DFT results

ReAl₆ [No. 63], 0.2 atomic percent excess aluminum; RPBE + transition-state theory with r2SCAN vibrations (remark: the same calculation in r2SCAN missed its lab check on diffusion in compounds; a lower path may exist; may depend on the cell's size); activation energy for net-transport (non-tracer) diffusion of Re along the c axis at 300 °C: 3.57 eV; log10 of the mass-transport (non-tracer) diffusion coefficient of Re along the c axis in cm²/s at 100 °C: -50.9; log10 of the mass-transport (non-tracer) diffusion coefficient of Re along the c axis in cm²/s at 300 °C: -34.0; log10 of the mass-transport (non-tracer) diffusion coefficient of Re along the c axis in cm²/s at 400 °C: -29.4